Computed values

Within r²SCAN, ZrCu2S3 (0 0 1) [C2/m, monoclinic] (12.8 Å thick film) is found to have a specific surface energy of 0.45 J m⁻².
Ge substituting for Bi (next to 1 Sb and 5 Se) in Bi3SbSe3 [P21/m] (1 in 12) was studied in HSE (remark: doubtful: the cells may differ in a second way, such as a distortion that only some of them made, so their differences needn't come from the stated change), where its calculated max. energy gap near E_F equals 0.506 eV and its calculated energy gap between occupied and unoccupied states equals 0.000 eV.
InHf2C [R3m, rhombohedral] was studied in GGA-PBEsol, where its density of states N(E) averaged over approximately E_F ± 0.4 eV equals 0.307 states/eV per atom.
A neutral native platinum interstitial (Pt_i) in Pt2CaGeSi [P4/nmm, tetragonal] (30-atom supercell, elemental reference states) was studied in PET-MAD-S 1.6 (machine-learned potential), where its E_f equals 0.87 eV.
Within HSEsol, ScSr2O3Cl [P4/nmm, tetragonal] is found to have a calculated smallest direct gap of 5.585 eV.
PtCoWTi [Pmmm, orthorhombic] was studied in r2SCAN+rVV10+SOC, where its density of states N(E) averaged over approximately E_F ± 0.4 eV equals 0.798 states/eV per atom.
Within mBEEF, a neutral Cs vacancy (10-fold site) in Cs3PdH5 [P4/mbm] (36-atom cell, from the pure elements) (remark: doubtful: it includes the strain energy of another functional's geometry) is found to have an E_f of 2.98 eV.
Within PET-OMat-S+D3(BJ) (machine-learned potential), Ga4TeSeS2 [Pm, monoclinic] is found to have a cell volume per atom of 24.5 Å³ per atom.
A neutral cobalt-on-titanium antisite (CoTi) (site 2 of 3) in Co7Nb3Ti3 [R3m, rhombohedral] (52 atoms per supercell) was studied in r²SCAN (remark: doubtful), where its average outward breathing displacement of the defect's nearest neighbours equals -0.042 Å and its largest host-atom relaxation distance equals 0.208 Å.
In4BaGe2 (0 0 1) [P4_2/mnm, tetragonal] (11.2 Å thick film) was studied in GGA-PBEsol, where its specific surface energy equals 0.51 J m⁻².
Within TM, In2Rh3Mg (1 1 0) [P4/mmm, tetragonal] (9.0 Å thick film) (remark: doubtful: it includes the strain energy of another functional's geometry) is found to have a specific surface energy of 1.85 J m⁻².
Within HSE, AuScBaS3 (0 1 0) [P2_1/m, monoclinic] (5.9 Å thick film) is found to have an EA of 2.98 eV.
A tin-on-germanium substitution (SnGe) in beta-MoGe2 [I4/mmm, tetragonal] (site fraction 1/18) was studied in HSE, where its substitution energy equals 0.87 eV.
Within GGA-PBEsol, VMgO2 [C2/m, monoclinic] is found to have a calculated energy gap between occupied and unoccupied states of 0.000 eV.
SnRuMn2 (1 1 0) [F-43m, cubic] (8.6 Å thick film) was studied in GGA-PBEsol (remark: doubtful), where its mean distance to the closest neighbouring atom equals 2.578 Å, its separation of the film's two opposite outermost atomic planes equals 8.070 Å and its shortest interatomic distance equals 2.459 Å.
VCo2Ge2 [I4/mmm, tetragonal] was studied in r2SCAN+rVV10, where its density of states N(E) averaged over approximately E_F ± 0.4 eV equals 0.889 states/eV per atom, its electron spin polarization in an energy window around E_F equals 1.49 % and its maximum atom-resolved spin moment equals 2.287 μ_B.
Within r2SCAN+D3(BJ), Al2Te5 [C2/m, monoclinic] is found to have a cell volume per atom of 32.5 Å³ per atom.
Within LDA, PdTiSi [P-62m, hexagonal] is found to have a density of states N(E) averaged over approximately E_F ± 0.4 eV of 0.654 states/eV per atom.
Within HSE, Zn2CdO3 [Pm, monoclinic] is found to have a calculated max. energy gap near E_F of 1.719 eV and a calculated energy gap between occupied and unoccupied states of 1.719 eV.
Within LDA, ZnPtSr (11-20) [P-6m2, hexagonal] (10.8 Å thick film) is found to have a density of states N(E) averaged over approximately E_F ± 0.2 eV of 0.397 states/eV per atom.
Within HLE17, Sn6SSeTe4 [P-3m1, trigonal] is found to have a calculated max. energy gap near E_F of 0.346 eV and a calculated energy gap between occupied and unoccupied states of 0.346 eV.
A (11-20) slab of RuMoGe (~8 Å thick, indexed on the ordered crystal's axes, outermost Ru replaced by W) was studied in GGA-PBEsol, where its work function Φ equals 4.70 eV.
Within BEEF-vdW, WV6Ge [Amm2, orthorhombic] is found to have a density of states N(E) averaged over approximately E_F ± 0.4 eV of 1.046 states/eV per atom.
ordered GaAs0.5Sb0.5 (0 0 1) [P2_1, monoclinic] (10.9 Å thick film) was studied in PET-OMAD-S (machine-learned potential) (remark: doubtful), where its specific surface energy equals 0.41 J m⁻².
Y6C2NTe3 [C2/m] was studied in GGA-PBEsol, where its density of states N(E) averaged over approximately E_F ± 0.4 eV equals 0.261 states/eV per atom, its G_H equals 60.68 GPa, its VRH Young's modulus equals 150.6 GPa, its Poisson's ratio (Hill) equals 0.241, its longitudinal wave velocity of the polycrystalline aggregate equals 5.331 km/s and its transverse acoustic velocity v_T in polycrystalline form equals 3.115 km/s.
A tellurium-on-sulfur substitution (TeS) in famatinite Cu3SbS4 (site fraction 1/16) was studied in HSE, where its density of states N(E) averaged over approximately E_F ± 0.4 eV equals 0.018 states/eV per atom.
SnY6P2S3 [P-1, triclinic] was studied in HSE, where its density of states N(E) averaged over approximately E_F ± 0.4 eV equals 0.258 states/eV per atom.
ordered CdSe0.25S0.75 [Amm2, orthorhombic] was studied in Stillinger-Weber (force field), where its cell volume per atom equals 27.9 Å³ per atom.
NbTa2VC4 [R3m, rhombohedral] was studied in GGA-PBEsol, where its formation energy from the elements equals -0.61 eV per atom.
A palladium-on-iridium substitution (PdIr) (6-fold site) in Ni5Ir3Si8 [Cm, monoclinic] (site fraction 1/6) was studied in HSE, where its density of states N(E) averaged over approximately E_F ± 0.4 eV equals 0.173 states/eV per atom.
ZnHg2Te3 (0 1 0) [Cc, monoclinic] (6.8 Å thick film) was studied in GGA-PBEsol, where its calculated E_g equals 1.01 eV.
Within LDA, a neutral tellurium-on-selenium antisite (TeSe) (site 2 of 5) in a sheet of GaIn5TeSe5 (36 atoms per supercell) is found to have an EA of 4.51 eV.